Crystal & Symmetry & Case & Theory & Remark & Result \\
\hline
trigonal Ca2YS3 & P-3m1 & - & optB88-vdW & without LO-TO splitting & top zone-centre optical mode 306 cm^-1 \\
cubic YInF6 & Fm-3m & - & GGA-PBEsol & - & static relative permittivity 5.9 \\
Ba4P2O & Cmce & +0.5% biaxial strain in the (001) plane & HSE06 & - & computed band gap E_g 1.61 eV \\
Hf2TaVC4 & Cmmm & - & WC & - & computed band gap E_g 0.00 eV \\